{"compound": "gas-phase reaction MoH2Cp2 + Si(NH2)4 → MoH(NH2)Cp2 + SiH(NH2)3", "system": "second reactant: a molecular model of an amino group; surface modeled: silicon nitride", "method": "transition-state theory with Eckart tunneling on ωB97M-V//ωB97X-D3(BJ)", "remark": "not checked against measurements", "log10(k∞/k_coll) at 100 °C": -38.4, "log10(k∞/k_coll) at 200 °C": -31.7, "log10(k∞/k_coll) at 300 °C": -27.3, "log10(k∞/k_coll) at 400 °C": -24.2}
{"compound": "AlMe3 adsorbed on 4H-SiC(0001), with one OH on each top Si atom", "system": "coverage 1.02 per nm², intact", "method": "r²SCAN+rVV10", "remark": "an idealized termination", "d_min(Al_ads-O_surf) [Å]": 2.06, "largest-magnitude change in Al-C bond length on adsorption (signed) [Å]": 0.031}
{"compound": "atomic N adsorbed on diamond(100)-(2×1), with one H on each dimer atom", "system": "coverage 0.99 per nm², reacted: NH (with H from the surface, on C)", "method": "ωB97M-V//r²SCAN+rVV10", "remark": "not checked against measurements; other products may be lower", "reactive adsorption energy relative to the gas-phase molecule (negative = exothermic) [eV]": -2.91}
{"compound": "AlN", "system": "substitutional Si on the Al site, 1×10²⁰ cm⁻³ of defects in the +1 charge state, neglecting phonon-carrier scattering", "method": "r²SCAN + T-matrix and Boltzmann transport", "remark": "this method missed its lab check on dopants that give free carriers; the defect's scattering is probably a little low", "average inverse relaxation time for phonon-defect scattering at 2 THz [ns⁻¹]": 0.021, "average inverse relaxation time for phonon-defect scattering at 3 THz [ns⁻¹]": 0.12, "average inverse relaxation time for phonon-defect scattering at 4 THz [ns⁻¹]": 0.45, "average inverse relaxation time for phonon-defect scattering at 6 THz [ns⁻¹]": 3.3, "average inverse relaxation time for phonon-defect scattering at 8 THz [ns⁻¹]": 21, "average inverse relaxation time for phonon-defect scattering at 12 THz [ns⁻¹]": 20}